| Formula | Space group | System | measured | Functional | Remark | Result |
|---|---|---|---|---|---|---|
| tausonite (SrTiO₃) | - | - | smallest direct gap 3.74 eV (photoelectrolysis quantum efficiency) | GW (G0W0@PBE) | - | calculated minimum direct energy gap 3.560 eV |
| PbGeC₂ | P3m1, no. 156 | - | - | PBEsol | - | frequency of the lowest Γ-point optical mode (negative values denote imaginary frequencies) 51.36 cm-1 |
| RuCoPdSi₆ | P3m1, no. 156 | - | - | PET-OMat-S (machine-learned potential) | - | bulk elastic modulus 147 GPa |
| Si₂C₃ | R3m, no. 160 | - | - | PBEsol | - | unit cell dimension a 2.803 Å; unit-cell edge length c 41.20 Å; ρ_calc 3.276 g/cm³; nearest-neighbor distance averaged over all atoms 1.736 Å; min. Si–1NN distance 1.771 Å; d_max from Si to its first coordination shell 1.955 Å |
| NiPdSi₂ | P2₁/m, no. 11 | - | - | LAK | - | near-Fermi-level density of states (DOS, window half-width ≈ 0.2 eV) 0.329 states/eV per atom |
| Sr₃TeO₆ | R3̄, no. 148 | - | - | LDA+U | - | calculated minimum direct energy gap 3.600 eV |
| CdMnTi₂O₆ | R3̄, no. 148 | R3̄ ordered phase, 100% dissimilar pairs | - | SevenNet-l3i5 (machine-learned potential) | - | vt (polycrystal) 3.090 km/s; Debye characteristic temperature from elastic data 455.3 K |
| HfSiC₂ | P6₃mc, no. 186 | +1.5% biaxial strain parallel to (0001), zero out-of-plane strain | - | PBE | without LO-TO splitting | highest Γ-point phonon frequency 779 cm-1 |
| ordered Ba₀.₅Sr₀.₅ZrO₃ | Fm3̄m, no. 225 | - | - | WC | - | calculated band gap 3.23 eV |
| Tl2Co2B2O7 | P-31c | - | - | r²SCAN | - | net magnetization 0.00 Bohr magnetons per atom |
| WSSe | P6̄m2, no. 187 | P6̄m2 ordered phase, 35% dissimilar pairs | - | PET-OMAD-S+D3(BJ) (machine-learned potential) | - | energy difference ΔE with respect to the P63mc ordered configuration 3.967 meV per atom |
| ordered Hf₀.₅Ti₀.₅GeO₄ | Pmm2, no. 25 | uniaxially strained by +1% along [010] | - | PET-OMat-S+D3(BJ) (machine-learned potential) | - | energy relative to the unstrained structure 0.572 meV per atom; uniaxial tensile stress (negative in compression) 1.662 GPa |
| VO₂ | Pmc2₁, no. 26 | +1.5% (001) biaxial strain | unstrained VO2 (P21/c): density 4.654 g/cm³ | PBE | not the ground state | unit cell dimension a 3.031 Å; unit-cell parameter b 4.629 Å; unit-cell edge length c 9.474 Å; ρ_calc 4.144 g/cm³; nearest-neighbor distance averaged over all atoms 1.835 Å; min. V–1NN distance 1.789 Å |
| SnPtS₄ | P3̄m1, no. 164 | -1% (0001) biaxial strain | - | r2SCAN+rVV10 | - | volume 20.8 Å³/atom |
| Hf2ZrMoO8 | Amm2 | - | - | LDA | doubtful: the gap is so narrow that the bands may be inverted | hole effective mass mh* harmonically averaged over directions 1.677 m₀ |
| ZrNb₅N₆ | R32, no. 155 | - | - | r²SCAN | - | heat of formation -1.44 eV per atom |
| MnFePtNi | Pmmm, no. 47 | +2.4% biaxial strain parallel to (001), zero out-of-plane strain | - | LDA | - | near-Fermi-level density of states (DOS, window half-width ≈ 0.4 eV) 1.084 states/eV per atom; maximum atom-resolved spin moment 2.890 Bohr magnetons; energy relative to the unstrained structure 18.89 meV per atom; mean in-plane normal stress in the tension-positive convention 10.25 GPa |
| CsNaCrO3 | Cmcm | - | - | PBE+U | - | heat of formation -1.94 eV per atom |
| GaSb₂BBi₄ | P3m1, no. 156 | - | - | PET-OMat-S (machine-learned potential) | - | volume 35.2 Å³/atom |
| PdSeO₃ | - | 2D sheet, ε_biax = -1.5% in plane | - | PBEsol | - | energy relative to the unstrained structure 1.155 meV per atom; mean in-plane 2D stress (positive = tensile) -0.360 N/m |
| CdSb₂ | Pna2₁, no. 33 | - | - | PBE | - | hole effective mass mh* harmonically averaged over directions 0.360 m₀; polycrystalline shear modulus in the Voigt-Reuss-Hill approximation 14.64 GPa; VRH-averaged elastic modulus E 38.15 GPa; νH 0.303; longitudinal wave speed cL in a polycrystal 3.126 km/s |
| CsCl-type CuZr | - | uniaxially strained by +1.6% along [110] | - | PBEsol | doubtful | uniaxial tensile stress (negative in compression) 1.125 GPa |
| ordered MnSe₀.₅Te₀.₅ | Cm, no. 8 | - | - | PBEsol | doubtful | heat of formation -0.13 eV per atom |
| Ti₄C₃N | Pm3̄m, no. 221 | - | - | PET-MAD-S 1.6 (machine-learned potential) | without LO-TO splitting | highest Γ-point phonon frequency 593 cm-1 |